First-principles data

With rev-vdW-DF2//r²SCAN+rVV10, we obtain for the reaction Si* + F* + Hhfac(g) → Si(hfac)* + HF(g) at a top Si atom (originally bonded to 3 O and 1 F) on amorphous SiO₂ surface with an F coverage of 4.1 nm⁻² (1.45 nm² cell) (remark: not checked against measurements; one patch of a glass that a learned potential made) a reaction energy of the ligand's uptake of 0.82 eV.
With LAK on r²SCAN geometries, we obtain for a Ga atom (bonded to 4 O at 1.81 to 1.93 Å) in InGaZnO₄ with an amorphous structure (defect-free, quenched sample 3) (remark: such values missed their lab check; a learned potential made the glass) a quadrupole coupling C_Q of ⁷¹Ga of 29.9 MHz.
Calculations on CH₂C(CH₂)CO_ads on ruthenium (101̄1) with rev-vdW-DF2 (remark: this method missed its lab check) yield a formation energy (against CH4(g), H2O(g) and H2(g)) of 2.98 eV.
Calculations on a Co_Hf center in m-hafnium oxide (charge +1, spin 1, about C1 symmetry, nucleus: Co with 6 O at 1.83 to 2.06 Å, part of the defect and with the most spin) with r²SCAN on HSE06 geometries (remark: not checked against measurements; a lower, rearranged state exists; the ground state is unsure) yield a quadrupole coupling eQVzz/h of ⁵⁹Co of 101 MHz.
With ωB97M-V//ωB97X-D3(BJ), we obtain for the gas-phase dissociation B(vinyl) → B + C2H3 (remark: not checked against measurements) a bond dissociation energy at 0 K of 4.35 eV.
Calculations on the ligand transfer O* + CCl4 → O-CCl3* + Cl*, which hands Cl to a top Zr atom (originally bonded to 6 O) on adsorbate-free m-ZrO₂(1̄11) (1.33 nm² cell) with HSE06-D3(BJ)//r²SCAN+rVV10 (remark: not checked against measurements; the barrier may be largely the molecule's release from another site; the ligand ends on another atom; the saddle may be that of another motion) yield an activation barrier (from the adsorbed state) of 1.76 eV, a transition-state energy (relative to the separated reactants) of 0.88 eV, a reverse barrier of 4.26 eV and an overall barrier (largest rise from any state to a later one) of 1.76 eV.
Calculations on *NHNH → *NHN + *H over Cu(111) with harmonic transition-state theory on RPBE//rev-vdW-DF2 yield a log10 of the forward rate constant in s⁻¹ (200 °C) of 2.7, a log10 of the forward rate constant in s⁻¹ (300 °C) of 4.6, a log10 of the forward rate constant in s⁻¹ (400 °C) of 5.9, a log10 of the backward rate constant in s⁻¹ (300 °C, per site at unit coverages) of 4.4 and a log10 of the reaction probability per collision from the gas (300 °C) of -11.8.
Calculations on CO adlayer on the Mo(110) surface (1.12 nm² cell) with rev-vdW-DF2 yield a work function (7.1 per nm²) of 6.35 eV, a mean Bader charge per adsorbate (7.1 per nm²) of -0.63 e, a work function (8.9 per nm²) of 6.42 eV, a mean Bader charge per adsorbate (8.9 per nm²) of -0.49 e, a work function (10.7 per nm²) of 6.63 eV and a mean Bader charge per adsorbate (10.7 per nm²) of -0.40 e.